First-principles data

* PbSiO3 (Pm-3m), -1.5% biaxial strain in the (001) plane: BLYP E_strain 3.055 meV/atom, average of the two in-plane principal stresses (tension taken as positive) -3.046 GPa
* cubic CaSiO3 perovskite (Pm-3m), +2% uniaxial strain along [001], other dimensions held: PBEsol E_strain 3.677 meV/atom, σ_uniaxial (tensile > 0) 6.840 GPa